Simulation summary

Calculations on interstitial H in the SiO2/Si(110) interface region (1.3 Å into the amorphous SiO2 from interface 1, bonded to 2 Si at charge +1, bonded to 1 Si at charge -1) with HISS (remark: one site in one model; a metastable level in HSE06; its rebonding leaves an atom further out short of a bond; the same calculation in HSE06 missed its lab check) yield an energy of the 0/-1 charge transition level above the valence-band maximum of silicon of 0.98 eV.